DFT results

Compound & Symmetry & System & Theory & Remark & Impurity formation energy of Ta with μ_Ta = E_bulk(Ta) [eV] \\
\hline
TiN & #225 & Ta interstitial defect (Ta_{i}) & DFT-r2SCAN & not checked against measurements; it pushes an atom of Ti off its site & 10.47 \\